DFT results

## BaSrSnTe3 (space group #12)
DFT (r2SCAN) results
hole eff. mass (directional harmonic avg.): 0.501 m₀
isotropic shear modulus μ (Hill approximation): 17.91 GPa
Hill Young's modulus EH: 44.67 GPa
maximum phonon frequency at Γ (simulation cell): 141.3 cm^-1
mixing energy relative to Ba2SnTe3 and Sr2SnTe3 in the P-3m1 structure: -0.052 meV/atom
Hill-averaged Poisson ratio: 0.247

## In2Ga3P3S3 (space group #25)
SCAN+rVV10 results
hole eff. mass (directional harmonic avg.): 0.935 m₀

## SrCuCl4 (space group I4/mcm)
TASK results
remark: not the ground state; doubtful
hole eff. mass (directional harmonic avg.): 1.158 m₀

## CrP2 (space group #194)
optB88-vdW+U results
remark: doubtful: the gap is so narrow that the bands may be inverted
hole eff. mass (directional harmonic avg.): 0.716 m₀